DFT results

According to r²SCAN+rVV10 shifted to the HSE06 gap, K2SrPaSe4 in P2/m has a calculated excess of the optical onset over the energy gap of 0.26 eV, a direct optical absorption onset E_onset at 10 μm⁻¹ of 4.46 eV, an optical absorption coefficient for vertical transitions at a wavelength of 589 nm of 0.00 per μm and a photovoltaic efficiency limit of a 0.5 μm film from direct optical transitions of 7.6 %.
According to r²SCAN+rVV10 shifted to the HSE06 gap, BaAs in P-6m2 has a calculated excess of the optical onset over the energy gap of 0.59 eV, a direct optical absorption onset E_onset at 10 μm⁻¹ of 2.35 eV and a photovoltaic efficiency limit of a 0.5 μm film from direct optical transitions of 15.9 %.
At the r²SCAN shifted to the HSE06 gap level, CsPuNbO₆ in No. 74 shows a calculated excess of the optical onset over the energy gap of 0.18 eV, a direct optical absorption onset E_onset at 10 μm⁻¹ of 3.25 eV, an optical absorption coefficient for vertical transitions at a wavelength of 589 nm of 0.00 per μm and a photovoltaic efficiency limit of a 0.5 μm film from direct optical transitions of 15.3 %.
At the r²SCAN shifted to the HSE06 gap level, BaMnPtO₆ in No. 149 shows a calculated excess of the optical onset over the energy gap of 0.32 eV, a direct optical absorption onset E_onset at 10 μm⁻¹ of 1.62 eV, an optical absorption coefficient for vertical transitions at a wavelength of 589 nm of 51 per μm and a photovoltaic efficiency limit of a 0.5 μm film from direct optical transitions of 22.9 %.